First-principles data

LaHCl2 [P63/mmc] was studied in the Bethe-Salpeter equation (on r2SCAN's bands), where its lowest singlet exciton binding energy from the Bethe–Salpeter equation equals 1.811 eV, its first bright exciton energy above S1 equals 0.000 meV, its total oscillator strength density of the lowest-lying bright exciton equals 2.43 per nm³ and its energy of the lowest singlet exciton relative to the lowest triplet equals 151.6 meV. Within r²SCAN, TaVMn [Amm2, orthorhombic] is found to have an enthalpy of formation of -0.15 eV/atom.